DFT results

[transition-state theory on optB88-vdW//r2SCAN+rVV10] amorphous SiO2 with 4.1 OH per nm², tricarbonyl(1,3-cyclohexadiene)ruthenium adsorbed on a full inhibitor layer of acetic acid (bound by AcOH + OH* → C2H3O2* + H2O; 3.4 per nm²), 1.45 nm² cell (remark: not checked against measurements; one patch of a glass that a learned potential made; the slab has a lower form; with estimated vibrations): Arrhenius activation energy Ea,des for desorption of the intact molecule, T = 250 °C = 0.83 eV, decadic logarithm of the molecular desorption rate constant in s⁻¹ at 150 °C = 8.2, decadic logarithm of the molecular desorption rate constant in s⁻¹ at 250 °C = 10.1, decadic logarithm of the molecular desorption rate constant in s⁻¹ at 350 °C = 11.4
[transition-state theory on rev-vdW-DF2//r2SCAN+rVV10] amorphous Si3N4 with 4.3 NH2 and 4.3 NH per nm², dichlorobis(cyclopentadienyl)hafnium adsorbed on a full inhibitor layer of acetic acid (bound by AcOH + NH2* → C2H3O2* + NH3; 4.3 per nm²), less one molecule per cell,, 1.16 nm² cell (remark: not checked against measurements; one patch of a glass that a learned potential made; the slab has a lower form; with estimated vibrations): Arrhenius activation energy Ea,des for desorption of the intact molecule, T = 250 °C = 0.81 eV, decadic logarithm of the molecular desorption rate constant in s⁻¹ at 150 °C = 7.9, decadic logarithm of the molecular desorption rate constant in s⁻¹ at 250 °C = 9.8, decadic logarithm of the molecular desorption rate constant in s⁻¹ at 350 °C = 11.0
[transition-state theory on rev-vdW-DF2//r2SCAN+rVV10] pristine Ru(0001), HfCl4 adsorbed on a full inhibitor layer of (dimethylamino)trimethylsilane (bound by SiMe3(NMe2) → SiC5H14N* + ½ H2; 1.9 per nm²), less one molecule per cell,, lateral cell area: 1.57 nm² (remark: not checked against measurements; with estimated vibrations): Arrhenius activation energy Ea,des for desorption of the intact molecule, T = 250 °C = 2.61 eV, decadic logarithm of the molecular desorption rate constant in s⁻¹ at 150 °C = -13.5, decadic logarithm of the molecular desorption rate constant in s⁻¹ at 250 °C = -7.5, decadic logarithm of the molecular desorption rate constant in s⁻¹ at 350 °C = -3.5